Computed values

With transition-state theory on rev-vdW-DF2//r²SCAN+rVV10, we obtain for butyltrihydroxysilane adsorbed on bare Cu(111) slab (10 Pa gas pressure, 0.88 nm² cell) (remark: this method missed its lab check on desorption; crowded by its periodic images) a lg θeq for molecular adsorption at 250 °C, with no reactions considered of -6.4.
Calculations on the reaction Ti(CH3CH(CH2)CH3)F3* → Ti(CH3C(CH2)CH3)F3* + H* on Al-terminated Al3Ti(110) with r²SCAN+rVV10//rev-vdW-DF2 (remark: this method puts whole depositions too far uphill) yield a reaction energy with each species adsorbed separately of 0.53 eV.